Simulation summary

Q: What does PET-OMat-S (machine-learned potential) give for Ge<sub>5</sub>SiN<sub>8</sub> (space group F-43m)?
A: The lowest optical-branch frequency at the BZ center (negative for an imaginary mode) is 143.5 cm-1.

Task: estimate the SevenNet-0 (machine-learned potential) result for In<sub>3</sub>Ga<sub>2</sub>Al<sub>3</sub>N<sub>8</sub> (space group P3m1) (+2.4% uniaxial strain along [11-20]).
Answer: strain energy per atom 4.510 meV/atom and uniaxial stress σ (positive in tension) 4.654 GPa

Task: estimate the HSE06@PBE result for LuBi<sub>2</sub>O<sub>4</sub>Cl (space group P4/mmm) (-1% biaxial strain in the (001) plane).
Answer: calculated E<sub>g</sub> 2.64 eV

Q: What does LDA (VWN) give for Ge<sub>2</sub>Al<sub>2</sub>Te<sub>5</sub> (space group P-3m1) (remark: doubtful)?
A: The electronic DOS in a window of about ±0.2 eV centered on the Fermi energy is 0.134 states/eV per atom.

Q: What does SCAN give for CuInBr<sub>4</sub> (space group C2/m) (remark: doubtful: it includes the strain energy of another functional's geometry)?
A: The enthalpy of formation is -0.83 eV/atom.

Task: estimate the PBEsol result for the lithium iron zirconium oxide LiFeZr2O6 (space group #25) (at a pressure of 8 GPa).
Answer: magnetic moment per atom 0.50 μB per atom

Q: What does PBEsol give for SrFeNO<sub>2</sub> (space group P4/mmm)?
A: The enthalpy of formation is -1.33 eV/atom.

Q: What does PBE give for alpha-GeTe (space group R3m) (+1.6% biaxial strain in the (0001) plane) (remark: without LO-TO splitting)?
A: The highest phonon wavenumber at q = 0 (without LO–TO splitting) is 128 cm-1.
Experiment gives unstrained GeTe (rhombohedral, R3m) a highest zone-centre phonon of 140 cm⁻¹ (A1 mode, Raman).

Q: What does MACE-MPA-0 (machine-learned potential) give for HfZr<sub>4</sub>TiN<sub>6</sub> (space group Pm)?
A: The enthalpy of formation is -1.74 eV/atom.

Q: What does MACE-MPA-0 (machine-learned potential) give for SrCeH6 (space group R-3m)?
A: The bulk modulus K is 58 GPa.

Task: estimate the PBEsol result for Sb<sub>2</sub>GaP<sub>3</sub> (space group Imm2).
Answer: lowest optical-branch frequency at the BZ center (negative for an imaginary mode) 66.52 cm-1

Q: What does PBEsol give for Cd<sub>2</sub>NF (space group R-3m) (+1% uniaxial strain along [0001])?
A: The electronic DOS in a window of about ±0.2 eV centered on the Fermi energy is 0.163 states/eV per atom and the mean Fermi velocity ⟨v<sub>F</sub>⟩ is 2.325 10⁵ m/s.

Q: What does LDA give for ScGe<sub>2</sub>SbSe<sub>5</sub> (space group P3m1)?
A: The harmonic average of the effective mass of holes over crystal directions is 0.711 m₀.

Task: estimate the LDA result for BiTeCl (space group P6<sub>3</sub>mc).
Answer: lowest optical-branch frequency at the BZ center (negative for an imaginary mode) 22.40 cm-1

Task: estimate the r2SCAN result for Al<sub>5</sub>P<sub>4</sub>As (space group Imm2) (-1% uniaxial strain along [100]).
Answer: harmonic average of the effective mass of holes over crystal directions 0.439 m₀, strain energy per atom 0.919 meV/atom and uniaxial stress σ (positive in tension) -1.353 GPa

Task: estimate the PBE+U result for EuPt<sub>2</sub>C<sub>2</sub> (space group Fddd).
Answer: volume 15.1 Å^3/atom

Q: What does SevenNet-0 (machine-learned potential) give for BaCaNb<sub>2</sub>O<sub>6</sub> (space group Amm2)?
A: The enthalpy of formation is -2.75 eV/atom.

Q: What does PBEsol give for a sheet of HfZrSe4 (remark: doubtful)?
A: The conduction-band effective mass is 0.28 m₀.

Q: What does PET-MAD-S 1.6 (machine-learned potential) give for LiSr<sub>2</sub>InSb<sub>2</sub> (space group Pmn2<sub>1</sub>)?
A: The Voigt–Reuss–Hill shear modulus is 15.94 GPa and the Young's modulus E in the Hill approximation is 40.81 GPa.

Q: What does vdW-DF-cx give for Na<sub>4</sub>CuPdF<sub>8</sub> (space group P-1)?
A: The magnetic moment per atom is 0.07 μB per atom.

Q: What does PBE give for Au<sub>3</sub>In (space group Pm-3m)?
A: The electronic DOS in a window of about ±0.2 eV centered on the Fermi energy is 0.319 states/eV per atom and the mean Fermi velocity ⟨v<sub>F</sub>⟩ is 11.88 10⁵ m/s.

Q: What does PBE give for Ti<sub>8</sub>Si<sub>7</sub>Ge (space group P2/m) (-1.2% uniaxial strain along [100]) (remark: doubtful)?
A: The strain energy per atom is 0.572 meV/atom.

Q: What does PBE give for Ni<sub>4</sub>AgCuSn<sub>2</sub> (space group P4/mmm) (remark: doubtful)?
A: The lattice parameter along the a axis is 4.223 Å, the lattice parameter c is 6.352 Å and the maximum distance from Ni to its first-shell neighbors is 3.355 Å.

Q: What does r2SCAN give for InP (space group P-6m2) (remark: doubtful: it includes the strain energy of another functional's geometry)?
A: The enthalpy of formation is 0.10 eV/atom.
Experiment gives InP (F-43m) a formation enthalpy of -88.7 kJ/mol (298 K).